{"formula": "bare W(110) versus amorphous SiO2 with 4.1 OH per nm²", "case": "initial uptake of bis(cyclopentadienyl)dimethylhafnium after the inhibitor butanal (100 Pa; a layer with a one-molecule gap in each cell wherever it stays), precursor at 10 Pa", "xc": "transition-state theory on optB88-vdW//r²SCAN+rVV10 (no better than guessing on published processes)", "remark": "r2SCAN+rVV10 missed its lab check on sticking probabilities; first steps on ideal surfaces, not a film's selectivity; one patch of a glass that a learned potential made; the slab has a lower form; this approach missed its lab check on selectivity; uptake on W(110) is rough", "log10 of the relative uptake rate on W(110) versus SiO₂ at 150 °C": -1.2, "log10 of the relative uptake rate on W(110) versus SiO₂ at 250 °C": -2.8}